Calculated properties

| compound | case | functional | remark | result |
|---|---|---|---|---|
| bare W(110) | surface W atom (bonded to 10 W, and to Xe of the adsorbate; level with the adsorbate-free surface's top heavy atom) beside reacted XeF2 (split into Xe (on W) and 2 × F (on W)), coverage 0.88 per nm² | RPBE ΔSCF on r2SCAN+rVV10 geometries | its lab check passed, but had no case like this; other products may be lower | BE(W 4f7/2) relative to the Fermi edge with single-line experimental calibration 31.13 eV; W 4f7/2 relative binding energy (substrate line set to zero) -0.26 eV |
| Si-O hydrolysis step in acidic wet etching of SiO$_2$ (modeled by the Si(OH)F$_2$-OSi(OH)$_3$ cluster) with aqueous H$_3$O⁺ | 3 further explicit waters, etchant at 1 mol/L, associative path | ωB97M-V/C-PCM//B3LYP-D4 | this method missed its lab check; probably too high, as the hydronium must stay beside the bond | Int3 adduct free energy vs. free reactants (25 °C) 66.6 kJ mol⁻¹; Gibbs free energy of the fourth transition state (Si-O bond cleavage) relative to the separated reactants at 25 °C 74.9 kJ mol⁻¹; free energy of the product complex with respect to the isolated reactants at 25 °C 51.1 kJ mol⁻¹ |
| Si(110):H (1 H per top Si) | etch step (*Si)SiF3 + HF(g) + HF(g) → *SiH + HF(g) + SiF4(g) (HF breaking the last Si-Si back bond, with a second HF as the proton's relay; once the site has reacted with 2 HF), 1.25 nm² cell | r2SCAN+rVV10 | may include the relief of strain in an etched pit | length of the newly formed Si–H bond in the product 1.49 Å |
| amorphous indium gallium zinc oxide with an atomic ratio of In:Ga:Zn = 1:1:4 | O atom (neighbours Zn at 1.98 Å (which has 4 O), Zn at 2.00 Å (4 O), Zn at 2.01 Å (3 O), Zn at 2.09 Å (4 O); 2.47 Å from the defect) at an O vacancy (charge +1; the missing O was bonded to 3 Zn; nearest metals Zn at 1.9 Å, Zn at 1.9 Å, Zn at 2.5 Å, Zn at 3.0 Å and Zn at 3.0 Å) | LAK on r2SCAN geometries | not checked against measurements; a learned potential made the glass; it may ionize in a larger cell; this form is never the stable one in HSE06 | ¹⁷O isotropic hfcc -76.7 MHz; ¹⁷O HFC tensor principal value of least magnitude -71.3 MHz; oxygen-17 principal hyperfine parameter A of intermediate magnitude -71.4 MHz; largest-magnitude ¹⁷O A-tensor principal component -87.4 MHz |
| amorphous Ga-Zn-O with Ga:Zn = 1:5 | Zn atom (bonded to 4 O at 1.90 to 2.03 Å), defect-free, quenched sample 1 | r2SCAN with semicore states | such values missed their lab check; a learned potential made the glass | ⁶⁷Zn quadrupole coupling C_Q (eQV_zz/h) -25.6 MHz |
| fragmentation of adsorbed AlH(CH$_3$)$_2$Cl into AlH(CH$_3$)Cl and CH$_3$ adspecies on Al-terminated Al$_3$Ta(110) | - | optB88-vdW//rev-vdW-DF2 | this method puts whole depositions too far uphill | ΔE$_{rxn}$ (species adsorbed separately) -0.23 eV |
| HCl adsorbed at bare 4H-SiC (11$\bar{2}$0) | coverage 0.93 per nm², reacted: split into Cl (on Si) and H (on C), 1 Cl-H bond opened | RPBE-D3//r2SCAN+rVV10 | the same calculation in r2SCAN+rVV10 missed its lab check; other products may be lower | reactive chemisorption energy, gas-phase reference (negative = exothermic) -3.09 eV |
| gaseous MgCl(NCO) | name: chloro(isocyanato)magnesium | binary-encounter-Bethe (BEB) theory on Hartree-Fock orbitals with an ωB97M-V threshold | not checked against measurements | total electron impact ionisation cross-section at 100 eV 9.48 Å²; total electron impact ionisation cross-section at 200 eV 7.59 Å²; total electron impact ionisation cross-section at 500 eV 4.49 Å²; total electron impact ionisation cross-section at 1000 eV 2.73 Å² |